First-principles data

r²SCAN on HSE06 geometries gives Hfᵢ in Si (charge 0, spin 1, about C3v symmetry, nucleus: Si with 4 Si at 2.33 to 2.35 Å, 4.54 Å from the atom with the most spin, mean of 6 alike) (remark: the ground state is unsure; sensitive to the k-mesh; the isotropic part lacks core polarization) a ²⁹Si isotropic hyperfine coupling constant of -10.4 MHz and an anisotropic HF interaction constant b for ²⁹Si (defined by A∥ = a + 2b) of -0.09 MHz.